PET-MAD-S 1.6+D3(BJ) (machine-learned potential) gives orthorhombic Cd3 S1 Se4 Zn2 (Imm2) (remark: without LO-TO splitting) a highest zone-center phonon of 294 cm-1.
HSE06 gives trigonal Al1 Na1 Se2 (P-3m1) (remark: without LO-TO splitting) a highest zone-center phonon of 391 cm-1.
r2SCAN+D3(BJ) predicts that triclinic C23H11F5O2S2 (P-1) (at 0.5 GPa) (remark: without LO-TO splitting) has a highest zone-center phonon of 3274 cm-1.
MACE-MPA-0 (machine-learned potential) gives orthorhombic N6 O1 Sb4 (Pnnm) (remark: without LO-TO splitting) a highest zone-center phonon of 830 cm-1.
rVV10 gives monoclinic C7 Cl5 N1 (Pc) (remark: without LO-TO splitting) a highest zone-center phonon of 2199 cm-1.
HSE06+D3(BJ) predicts that monoclinic C7H5IO2 (P21) (remark: without LO-TO splitting) has a highest zone-center phonon of 3288 cm-1.
PET-OMat-S (machine-learned potential) predicts that tetragonal Al7 Ba2 Sn1 (P-4m2) (remark: without LO-TO splitting) has a highest zone-center phonon of 321 cm-1.
PBEsol predicts that LaPt4Ag (F-43m) (remark: without LO-TO splitting) has a highest zone-center phonon of 237 cm-1.
HSE06 predicts that orthorhombic Fe2 Ge2 La3 (Immm) (remark: without LO-TO splitting) has a highest zone-center phonon of 326 cm-1.
MACE-MPA-0 (machine-learned potential) predicts that tetragonal Hf1 Mg1 O1 Sc2 (P4/mmm) (remark: without LO-TO splitting) has a highest zone-center phonon of 377 cm-1.
MACE-MPA-0 (machine-learned potential) gives SiGe5 (P21/m) (remark: without LO-TO splitting) a highest zone-center phonon of 345 cm-1.
MACE-MPA-0 (machine-learned potential) predicts that tetragonal Co1 Ni9 Sn2 (P4/mmm) (remark: without LO-TO splitting) has a highest zone-center phonon of 251 cm-1.
MACE-MPA-0 (machine-learned potential) predicts that tetragonal B1 C1 Fe1 Nb1 (P4/nmm) (remark: without LO-TO splitting) has a highest zone-center phonon of 991 cm-1.
MACE-MPA-0 (machine-learned potential) gives tetragonal Au3 Sn1 (I4/mmm) (remark: without LO-TO splitting) a highest zone-center phonon of 106 cm-1.
HSE06 predicts that cubic Pb1 Pd7 (Fm-3m) (remark: without LO-TO splitting) has a highest zone-center phonon of 207 cm-1.
PET-OMat-S (machine-learned potential) gives rhombohedral I6 La1 Na1 Tl2 (R3) (remark: without LO-TO splitting) a highest zone-center phonon of 125 cm-1.
MACE-MPA-0 (machine-learned potential) gives orthorhombic La1 Ni4 Pb1 (Cmmm) (remark: without LO-TO splitting) a highest zone-center phonon of 231 cm-1.
PBEsol predicts that tetragonal As1 La8 P3 Sb4 (I4/mmm) (remark: without LO-TO splitting) has a highest zone-center phonon of 206 cm-1.
r2SCAN gives orthorhombic Cu7 Ni2 (Immm) (remark: without LO-TO splitting) a highest zone-center phonon of 270 cm-1.
PET-OMat-S (machine-learned potential) gives tetragonal Ni3 Pt1 V2 (P4/mmm) (remark: without LO-TO splitting) a highest zone-center phonon of 277 cm-1.
PET-OMAD-S (machine-learned potential) predicts that tetragonal As2 Nb1 Si2 Zr1 (P4mm) (remark: without LO-TO splitting) has a highest zone-center phonon of 368 cm-1.
PET-MAD-S 1.6 (machine-learned potential) predicts that orthorhombic Mg1 Pd2 Ta1 (Cmmm) (remark: without LO-TO splitting) has a highest zone-center phonon of 291 cm-1.
SevenNet-l3i5 (machine-learned potential) predicts that tetragonal Ag1 Ga2 Sc2 (P4/mbm) (remark: without LO-TO splitting) has a highest zone-center phonon of 243 cm-1.
r2SCAN+D3(BJ) gives rhombohedral C4 Cl3 Co1 Ge1 O4 (R3) (at 1.5 GPa) (remark: without LO-TO splitting) a highest zone-center phonon of 2179 cm-1.
PET-OMAD-S (machine-learned potential) gives Ta2Sn2S6TeSe (Cm) (remark: without LO-TO splitting) a highest zone-center phonon of 332 cm-1.
MACE-MPA-0 (machine-learned potential) gives orthorhombic Mn4 Si1 V3 (Pmmm) (remark: without LO-TO splitting) a highest zone-center phonon of 315 cm-1.
PBEsol predicts that Rh2BiAsS2 (P21) (remark: without LO-TO splitting) has a highest zone-center phonon of 365 cm-1.
MACE-MPA-0 (machine-learned potential) predicts that cubic In1 Ni6 O8 (Fm-3m) (remark: without LO-TO splitting) has a highest zone-center phonon of 476 cm-1.
MACE-MPA-0 (machine-learned potential) predicts that monoclinic Cu2 Hf1 S1 Se2 (C2/m) (remark: without LO-TO splitting) has a highest zone-center phonon of 284 cm-1.
PET-MAD-S 1.6+D3(BJ) (machine-learned potential) gives monoclinic C28H16N2 (C2/c) (at 1.5 GPa) (remark: doubtful: it relaxed to a cell whose proportions differ from the given one's by over 8%; without LO-TO splitting) a highest zone-center phonon of 3219 cm-1.
PBEsol gives Ni2Ag6In (Immm) (remark: without LO-TO splitting) a highest zone-center phonon of 186 cm-1.
SevenNet-0 (machine-learned potential) predicts that monoclinic Cu1 F8 Sr2 (C2/m) (remark: without LO-TO splitting) has a highest zone-center phonon of 495 cm-1.